AgAl₅La (space group P4/mmm) by DFT-r2SCAN -> field gradient Vzz (La) 1.65 ×10²¹ V/m², field gradient's asymmetry (La) 0.00, quadrupole coupling size (La) 8.21 MHz, highest NQR line (La) 1.76 MHz
MgCu6Al2 (space group C2/c) by DFT-r2SCAN -> field gradient Vzz (Mg) -0.29 ×10²¹ V/m², field gradient's asymmetry (Mg) 0.20, quadrupole coupling size (Mg) 1.40 MHz, highest NQR line (Mg) 0.418 MHz, field gradient Vzz (Al) 0.41 ×10²¹ V/m², field gradient's asymmetry (Al) 0.92
ordered BaMg₁.₅Zn₀.₅Sn₂ (space group P4̄m2) by DFT-r2SCAN -> field gradient Vzz (Ba) 3.48 ×10²¹ V/m², field gradient's asymmetry (Ba) 0.28, quadrupole coupling size (Ba) 19.9 MHz, highest NQR line (Ba) 10.1 MHz, field gradient Vzz (Zn) -0.75 ×10²¹ V/m², field gradient's asymmetry (Zn) 0.00
Al₂Nb₃Ti₃ (space group Pmmm) by DFT-r2SCAN -> field gradient Vzz (Al) -0.94 ×10²¹ V/m², field gradient's asymmetry (Al) 0.33, quadrupole coupling size (Al) 3.33 MHz, highest NQR line (Al) 0.979 MHz
BiPd₂Sb (space group P6̄m2) by DFT-r2SCAN -> field gradient Vzz (Pd) -5.06 ×10²¹ V/m², field gradient's asymmetry (Pd) 0.00, quadrupole coupling size (Pd) 80.8 MHz, highest NQR line (Pd) 24.2 MHz, field gradient Vzz (Bi) 13.1 ×10²¹ V/m², field gradient's asymmetry (Bi) 0.00
Al₂CaO₆Si (space group C2) by DFT-r2SCAN -> field gradient Vzz (Si) -1.68 ×10²¹ V/m², field gradient's asymmetry (Si) 0.58
Sc₂CH₂ (space group P3̄m1) by DFT-r2SCAN -> field gradient Vzz (H) 0.07 ×10²¹ V/m², field gradient's asymmetry (H) 0.00, quadrupole coupling size (H) 0.0048 MHz, highest NQR line (H) 0.0036 MHz
Co₂Se (space group Cmcm) by r2SCAN+rVV10 -> field gradient Vzz (Se) 2.10 ×10²¹ V/m², field gradient's asymmetry (Se) 0.13